Simulation summary

structurally rearranged OH-functionalized amorphous InGaZnO4 surface following OH-to-F ligand exchange at 3.4 nm⁻², 1.16 nm² cell / r2SCAN+rVV10 (remark: one patch of a glass that a learned potential made) / mean Bader charge before the modification (surface In bonded to 2 F of the added atoms) 1.98 e / mean Bader charge after the modification (surface In bonded to 2 F of the added atoms) 2.04 e / mean length of the intact back bonds to O before the modification (surface In bonded to 2 F of the added atoms) 2.214 Å / mean length of the intact back bonds to O after the modification (surface In bonded to 2 F of the added atoms) 2.202 Å
hydroxylated monoclinic HfO2(001), with 7.6 bridging OH per nm², after replacing 0.9 OH per nm² by Br, 1.05 nm² cell / r2SCAN+rVV10 / mean Bader charge before the modification (surface Hf bonded to 1 Br of the added atoms) 2.69 e / mean Bader charge after the modification (surface Hf bonded to 1 Br of the added atoms) 2.72 e / mean length of the intact back bonds to O before the modification (surface Hf bonded to 1 Br of the added atoms) 2.093 Å / mean length of the intact back bonds to O after the modification (surface Hf bonded to 1 Br of the added atoms) 2.126 Å
α-Al2O3(0001) (initially bare) at a coverage of 15.3 HCl/nm², 1.37 nm² cell / r2SCAN+rVV10 (remark: a rebuilt layer, which a real surface needn't reach) / mean Bader charge before the modification (lifted surface Al bonded to 2 Cl of the added atoms) 2.57 e / mean Bader charge after the modification (lifted surface Al bonded to 2 Cl of the added atoms) 2.55 e / mean length of the intact back bonds to O before the modification (lifted surface Al bonded to 2 Cl of the added atoms) 1.733 Å / mean length of the intact back bonds to O after the modification (lifted surface Al bonded to 2 Cl of the added atoms) 1.815 Å